DFT results

Q: What does r2SCAN with HSE06 band edges give for Ag on the Cd site in wurtz-stannite CdAg$_{2}$SiS$_{4}$ (at the defect's most favorable μ limit) (remark: further charges may be stable)?
A: The formation energy with Fermi level at valence band top (charge +1) is 1.30 eV and the formation energy with Fermi level at valence band top (charge -1) is 0.83 eV.

Task: estimate the DD-RSH-CAM result for the F vacancy in AlGaF$_{6}$ [R-3, rhombohedral] (remark: further charges may be stable).
Answer: transition level above valence band (+1/-1) 10.01 eV and transition level below conduction band (+1/-1) 3.64 eV

Task: estimate the r²SCAN result for the ZrHf$_{4}$N$_{5}$ (110) surface [I4/m, tetragonal] (terminated by a half-occupied layer of ZrN over HfN).
Answer: outer atoms move out from slab middle (Zr) -0.15 Å and outer atoms move out from slab middle (N) -0.05 Å

Q: What does r²SCAN give for interstitial Mg diffusion in gallium nitride (q = +2) (remark: this method missed its lab check)?
A: The migration barrier (in all three dimensions) is 2.07 eV.